SnZnSSe (No. 156), ε$_{biax}$ = +3% in the (0001) plane
functional: HSE06
m$_{e}$*: 0.16 mₑ

Au$_{6}$Sn$_{2}$Bi$_{3}$Sb (No. 38), [001] axis strained uniaxially by +1.6%
functional: vdW-DF2
electronic DOS in a window of about ±0.4 eV centered on the Fermi energy: 0.420 states/eV per atom

alpha-NiMoO$_{4}$ (No. 12), ε$_{biax}$ = +2.4% in the (100) plane
functional: r²SCAN+rVV10
total magnetic moment per atom: 0.3 μB per atom

C$_{7}$BrF$_{4}$N (No. 33), under 1 GPa pressure
functional: HSE06+D3
calculated E$_{g}$^dir: 4.286 eV
m$_{h}$* (harmonic average over directions): 2.738 mₑ

CS2 (P42/mnm), at 4 GPa
functional: r²SCAN+D3(BJ)
c$_{11}$: 30.06 GPa
c$_{12}$: 29.87 GPa
c$_{13}$: 21.48 GPa
c$_{33}$: 40.32 GPa
c$_{44}$: 11.07 GPa

Hf$_{2}$WS$_{2}$Se$_{4}$ (No. 156), +2.4% strain along [1$\bar{1}$00], no Poisson relaxation
functional: rev-vdW-DF2
mean nearest-neighbour (NN) spacing: 2.606 Å
shortest W nearest-neighbour distance: 2.500 Å
largest W–ligand distance in the first coordination shell: 2.526 Å

Ti4Mo3 (R-3m)
functional: SevenNet-0 (machine-learned potential)
Hill shear modulus: 27.29 GPa
VRH Young's modulus: 77.80 GPa
c$_{11}$: 221.1 GPa
c$_{12}$: 168.1 GPa
c$_{13}$: 145.7 GPa
c$_{33}$: 210.8 GPa

Cu2Ge (P4/nmm)
functional: PBEsol
electronic DOS in a window of about ±0.2 eV centered on the Fermi energy: 0.336 states/eV per atom
relative energy vs. the Fm$\bar{3}$m polymorph: -112.0 meV per atom